First-principles data

Calculations on the point defect C(i) in α-Al2O3 (charge +3, spin 1/2, about C1 symmetry, nucleus: Al with 6 O at 1.75 to 2.17 Å, 2.43 Å from the atom with the most spin) with DFT-HSE06 (remark: a lower, rearranged state exists; the isotropic part lacks core polarization) yield a smallest-magnitude principal value of the ²⁷Al hyperfine tensor of 14.5 MHz, an intermediate-magnitude principal value of the ²⁷Al hyperfine tensor of 15.2 MHz and a largest-magnitude principal value of the ²⁷Al hyperfine tensor of 19.1 MHz.